Calculated properties

bare, unpassivated amorphous Al2O3, N atom (bonded to 2 C, and to Al of the surface) of intact adsorbed pyridine, adsorbate coverage of 0.90 per nm² by r2SCAN ΔSCF on r2SCAN+rVV10 geometries (remark: not checked against measurements; one small patch, and a learned potential made the glass; a bond of the surface opens) => initial-state part of the N 1s shift (relative to N bonded to 2 C in gaseous pyridine) 3.36 eV